DFT results

| Compound | Case | Theory | Remark | Transition-state energy (relative to the free gas and the empty glass) [eV] |
|---|---|---|---|---|
| vitreous GeO2 | reaction Ge-O + NH3 → Ge-NH2 + H-O of one molecule with one Ge-O bond, averaged over 3 representative bonds | r2SCAN on r2SCAN+rVV10 geometries | barely checked against measurements; a learned potential made the glass; probably about 0.2 eV too low, to judge by coupled cluster on molecules; at some sites the attacked bond doesn't fully break; a higher saddle may lie on the way; at some sites it includes a lasting rearrangement of the glass; at some sites a higher saddle may lie on the way | 1.07 |